Calculated properties

Crystal; Case; Method; Remark; Result
4-atom Rh cluster on hydroxylated monoclinic HfO2(-111), with 2.3 terminal OH and 2.3 bridging OH per nm²; minimum-energy configuration found, non-reacted with the surface; r²SCAN+rVV10; "this method missed its lab check; rests on an intact structure that is metastable against reacting with the surface"; "formation energy per atom with respect to bulk metal 2.29 eV; E_b/n relative to isolated gas-phase atoms (positive = bound) 3.50 eV; dissociation energy into adsorbed 2-atom and 2-atom clusters 1.74 eV"
hydroxylated α-cristobalite SiO2(101) (single silanols, 4.9 OH/nm²); "band of the bend of SiH bonded to two N and O (mixed with the torsion of OH bonded to Si; the lower in wavenumber of 2 such; one mode per cell) at the reacting site after the step Hf-O-H* + SiH(NMe2)3 → Hf-O-SiH(NMe2)2* + HNMe2 (earlier: HfCl4 binds at O-H and loses Cl as HCl, then H2O replaces the grafted group's Cl with OH, releasing HCl (three times)), computational cell 1.6 nm² in area"; rev-vdW-DF2; "such values missed their lab check in r2SCAN+rVV10; the product may have lower forms"; harmonic vibrational frequency 769 cm^-1